Computed values

Compound & Space group & System & Method & Remark & Result \\
\hline
Ca$_{3}$SnF$_{2}$ & No. 63 & - & DFT (r2SCAN) & doubtful & mean electronic relative permittivity 9.123; long-wavelength refractive index (mean over directions) 3.020 \\
Cd3Zn2S3Se2 & R3m & - & DFT-PBEsol & - & energy of formation -0.7 eV per atom \\
AsTaO$_{4}$ & No. 36 & - & DFT (r2SCAN) & - & lowest optical phonon at the zone centre (negative if imaginary) -229.8 cm⁻¹; mean electronic relative permittivity 5.112; long-wavelength refractive index (mean over directions) 2.261 \\
corundum-type vanadium trioxide & No. 167 & (10-10)-plane biaxial strain: -3.6%, cell clamped out of plane & PET-OMat-S (machine-learned potential) & - & lowest optical phonon at the zone centre (negative if imaginary) 224.2 cm⁻¹ \\